At the HSE06 level, a monoclinic Nb2Ta2Ti(100) slab (C2/m) (t_film = 13.4 Å) shows an electron work function of 3.8 eV.
According to PBEsol, an orthorhombic Al2Ti(100) slab (Pmmn) (t_film = 6.2 Å) has a surface energy per unit area of 1.6 J/m^2.
According to HSE06, BaMg2P2O8 (P-3) has a formation energy of -2.9 eV per atom.
At the HSE12 level, an orthorhombic BaSO4(001) slab (Pnma) (t_film = 7.1 Å) shows an electron affinity χ of 1.0 eV.
At the PBEsol level, rhombohedral SnGe4Se2Te3 (R3m) (remark: without LO-TO splitting) shows a highest optical phonon frequency at Γ of 177 cm^-1.
At the PBEsol level, a (100)-cut slab of Zn4AgNi (approximately 13 Å in thickness, {001}-oriented with respect to the parent tetragonal axes) shows a lattice parameter a of 2.861 Å, a b-axis length of 6.601 Å, a mean distance to the closest neighbouring atom of 2.499 Å and a vertical height h between the lowest and highest atoms of 11.03 Å.
According to PET-OMat-S (machine-learned potential), a neutral missing Cd atom in hexagonal CdK6Te4 (P6_3mc) (vs. pure elements, 44 atoms/cell) has an E_form of 2.8 eV.
At the PET-OMAD-S (machine-learned potential) level, a neutral In-on-P antisite in InGaPSb (I212121) (32-atom cell, from the pure elements) shows an E_form of 1.8 eV.